Simulation summary

| formula | symmetry | case | method | result |
|---|---|---|---|---|
| La3Rh2PtSn3 | P-62m | - | DFT-r2SCAN | mean interband ε2 from 800 to 2500 nm 16 |
| La3Ir8Sn | R3m | Sn-119 Moessbauer spectrometry | DFT-r2SCAN | isomer shift against CaSnO3 or SnO2 (Sn) 2.52 mm/s; quadrupole splitting (Sn) 0.49 mm/s; field gradient Vzz (Sn) -5.86 ×10²¹ V/m²; field gradient's asymmetry (Sn) 0.00 |
| BiZn2VO6 | P-1 | - | r²SCAN shifted to the HSE06 gap | refractive index at 589 nm (at 25° from c) 2.17; refractive index at 589 nm (at 37° from b) 2.20; refractive index at 589 nm (at 24° from a) 2.23 |
| Cs3HI2 | P-3m1 | - | r²SCAN+rVV10 | nearest neighbours (Cs–H) 3.32 Å; nearest neighbours (Cs–I) 3.79 Å |
| Ca2IrAuN | P4/mmm | - | DFT-r2SCAN | resistivity times mean free path along worst axis 32.3 ×10⁻¹⁶ Ω m² |
| C7H5NSSe | P21/c | - | r²SCAN+rVV10 | field gradient Vzz (S) 18.2 ×10²¹ V/m²; field gradient's asymmetry (S) 0.74; quadrupole coupling size (S) 30.6 MHz; highest NQR line (S) 16.6 MHz |
| LaMgPt2P2 | P-3m1 | - | DFT-r2SCAN | colour CIELAB (L*) 68; colour CIELAB (a*) 2; colour CIELAB (b*) 2; colour CIELAB (C*) 2 |
| AcHAt2 | R3m | - | r²SCAN shifted to the HSE06 gap + spin-orbit coupling | refractive index at 589 nm (across c) 2.47; refractive index at 589 nm (along c) 2.50 |
| Ba3GeAs4 | Pnma | - | DFT-HSE06 | theoretical least direct gap 1.20 eV; theoretical band gap with spin-orbit coupling 1.15 eV |
| Ba4PdO6 | R-3c | - | DFT-r2SCAN | gap slope with pressure -0.7 meV/GPa; theoretical gap slope with log volume 0.06 eV; theoretical least direct gap slope with log volume 0.06 eV; hydrostatic bulk modulus 84.0 GPa |
| HfZrC | C2/m | - | DFT-r2SCAN | permittivity at 633 nm (ε1) -2.1; permittivity at 633 nm (ε2) 13 |
| Rb2LaUTe4 | P2/m | - | r²SCAN+rVV10 shifted to the HSE06 gap | refractive index at long wavelengths 2.43; electronic permittivity 5.91; refractive index at 589 nm 2.33; birefringence at long wavelengths 0.238; birefringence at 589 nm 0.039; onset of direct absorption at 1 per μm 1.29 eV |